Simulation summary

Calculations on Cs2CrH5 [P4/mmm] with r2SCAN+rVV10 yield a shear modulus of 13 GPa and a Young's modulus of 32 GPa. With r²SCAN, we obtain for Zr8C3O2 [C2/m, no. 12] a shear modulus of 95 GPa and a Young's modulus of 239 GPa. With r²SCAN, we obtain for Ag2Al2TeS3 [C2] a shear modulus of 19 GPa and a Young's modulus of 51 GPa. With r²SCAN, we obtain for ZrGeTe [P4/nmm, no. 129] a shear modulus of 34 GPa and a Young's modulus of 80 GPa. With r²SCAN, we obtain for Mg3ZnS4 [Pm-3m] a shear modulus of 56 GPa and a Young's modulus of 138 GPa. Calculations on barium tellurite [P2_1/m, no. 11] with r²SCAN yield a shear modulus of 23 GPa and a Young's modulus of 60 GPa. With r²SCAN, we obtain for NaTmMo2O8 [P4/nnc] a shear modulus of 35 GPa and a Young's modulus of 88 GPa. Calculations on Ba4CeMn3O12 [R-3m] with r²SCAN yield a shear modulus of 47 GPa and a Young's modulus of 126 GPa. Calculations on Ga4CoTbGe [P4/mmm, no. 123] with r²SCAN yield a shear modulus of 45 GPa and a Young's modulus of 116 GPa. With r²SCAN, we obtain for CoW2B2 [Immm, no. 71] a shear modulus of 228 GPa and a Young's modulus of 564 GPa. With r²SCAN, we obtain for orthorhombic cadmium metastannate a shear modulus of 83 GPa and a Young's modulus of 216 GPa. With r2SCAN+rVV10, we obtain for Cd3Se2S [Cc] a shear modulus of 15 GPa and a Young's modulus of 41 GPa. With r2SCAN+rVV10, we obtain for Ta3GeN [Cmcm, no. 63] a shear modulus of 109 GPa and a Young's modulus of 285 GPa. With r²SCAN, we obtain for Pd4Fe [P4/mmm, no. 123] a shear modulus of 68 GPa and a Young's modulus of 182 GPa. Calculations on MnHg2Br6 [P-31m, no. 162] with r2SCAN+rVV10 yield a shear modulus of 8 GPa and a Young's modulus of 21 GPa. Calculations on NaGeNbO5 [P2_1/c, no. 14] with r2SCAN+rVV10 yield a shear modulus of 45 GPa and a Young's modulus of 115 GPa. Calculations on W2CuAl5 [P-4m2] with r2SCAN+rVV10 yield a shear modulus of 118 GPa and a Young's modulus of 288 GPa. Calculations on HfFe3Co8Ga4 [R-3m] with r²SCAN yield a shear modulus of 94 GPa and a Young's modulus of 242 GPa. Calculations on SnIrZr [P-62m, no. 189] with GGA-PBEsol yield a shear modulus of 70 GPa and a Young's modulus of 186 GPa. Calculations on Al3Hf3C [Fd-3m, no. 227] with r²SCAN yield a shear modulus of 90 GPa and a Young's modulus of 224 GPa. Calculations on CrMnTeO6 [P2_12_12, no. 18] with r2SCAN+U+rVV10 yield a shear modulus of 33 GPa and a Young's modulus of 85 GPa. Calculations on Bi4Dy5Te [I4/m, no. 87] with r²SCAN yield a shear modulus of 38 GPa and a Young's modulus of 95 GPa. With r²SCAN, we obtain for InSr2Ge3 [Pnma, no. 62] a shear modulus of 30 GPa and a Young's modulus of 73 GPa. With r²SCAN, we obtain for Tm7Ta8VC16 [P-1] a shear modulus of 176 GPa and a Young's modulus of 421 GPa. Calculations on AgPt4 [R-3m, no. 166] with r²SCAN yield a shear modulus of 55 GPa and a Young's modulus of 152 GPa. With r2SCAN+rVV10, we obtain for Ga2Ca2O5 [Ima2, no. 46] a shear modulus of 69 GPa and a Young's modulus of 180 GPa. With r²SCAN, we obtain for Ga2PdY [Cmcm, no. 63] a shear modulus of 56 GPa and a Young's modulus of 143 GPa. With r2SCAN+rVV10, we obtain for Na2ZnBr4 [Pnma] a shear modulus of 7 GPa and a Young's modulus of 20 GPa. Calculations on TiScGe4 [Amm2, no. 38] with r²SCAN yield a shear modulus of 71 GPa and a Young's modulus of 171 GPa. Calculations on ordered In0.125Ga0.875N [Cm, no. 8] with r2SCAN+rVV10 yield a shear modulus of 102 GPa and a Young's modulus of 259 GPa. Calculations on TiCa2O4 [Pbam, no. 55] with r²SCAN yield a shear modulus of 80 GPa and a Young's modulus of 202 GPa. With r²SCAN, we obtain for Ga2Rh3La [P6/mmm, no. 191] a shear modulus of 76 GPa and a Young's modulus of 196 GPa.